First-principles data

Calculations on an O vacancy (charge +1; the missing O was bonded to 1 In and 3 Zn; nearest metals Zn at 1.6 Å, In at 2.1 Å, Zn at 2.1 Å, Zn at 2.5 Å and Zn at 3.1 Å) in amorphous In-Zn mixed oxide with a molar In-to-Zn ratio of 1:3 with r2SCAN (remark: not checked against measurements; a learned potential made the glass; it may ionize in a larger cell; this form is never the stable one in HSE06) yield an overall ESR hyperfine broadening from In, Ga and H nuclei (standard deviation σ) of 34.6 mT, an rms EPR linewidth ΔB_rms (whole pattern, In, Ga and H hyperfine structure, top-contributing nucleus left out) of 20.7 mT and a participation ratio (PR) of the spin density as a fraction of a roughly 150-atom cell of 0.107. With HSE06 on r2SCAN geometries, we obtain for an O vacancy (charge +1; the missing O was bonded to 1 In, 1 Ga and 1 Zn; nearest metals In at 2.3 Å, Zn at 2.3 Å, Ga at 2.6 Å, Zn at 3.2 Å and Ga at 3.6 Å) in amorphous In-Ga-Zn oxide (In:Ga:Zn = 1:3:2) (remark: not checked against measurements; a learned potential made the glass; it may ionize in a larger cell; this form is never the stable one in HSE06) an overall ESR hyperfine broadening from In, Ga and H nuclei (standard deviation σ) of 264.7 mT, an rms EPR linewidth ΔB_rms (whole pattern, In, Ga and H hyperfine structure, top-contributing nucleus left out) of 16.4 mT and a participation ratio (PR) of the spin density as a fraction of a roughly 170-atom cell of 0.044. Calculations on an O vacancy holding one H (charge 0; as H on metal; the missing O was bonded to 1 In, 1 Ga and 1 Zn; nearest metals Zn at 1.7 Å, Ga at 1.9 Å, In at 2.8 Å, Ga at 3.2 Å and Zn at 3.7 Å) in low-density a-InGaZnO4 (ρ = 4.75 g/cm³) with LAK on r2SCAN geometries (remark: not checked against measurements; a learned potential made the glass; it may ionize in a larger cell; this form is never the stable one in HSE06) yield an overall ESR hyperfine broadening from In, Ga and H nuclei (standard deviation σ) of 435.4 mT, an rms EPR linewidth ΔB_rms (whole pattern, In, Ga and H hyperfine structure, top-contributing nucleus left out) of 41.9 mT and a participation ratio (PR) of the spin density as a fraction of a roughly 170-atom cell of 0.045. With HSE06 on r2SCAN geometries, we obtain for an O vacancy (charge +1; the missing O was bonded to 1 In, 1 Ga and 2 Zn; nearest metals Ga at 2.0 Å, Zn at 2.1 Å, Zn at 2.3 Å, In at 2.6 Å and Ga at 3.3 Å) in amorphous In-Ga-Zn oxide (In:Ga:Zn = 3:1:2) (remark: not checked against measurements; a learned potential made the glass; this form is never the stable one in HSE06) an overall ESR hyperfine broadening from In, Ga and H nuclei (standard deviation σ) of 23.8 mT, an rms EPR linewidth ΔB_rms (whole pattern, In, Ga and H hyperfine structure, top-contributing nucleus left out) of 9.7 mT and a participation ratio (PR) of the spin density as a fraction of a roughly 170-atom cell of 0.064.